First-principles data

formula & symmetry & functional & density of states at the Fermi energy [per eV per atom] \\
\hline
Nb4Rh & Fmmm & r²SCAN & 1.09 \\
tetragonal Y$_{2}$MnIr$_{3}$Ge$_{4}$ & P-4m2, tetragonal & r²SCAN & 0.51 \\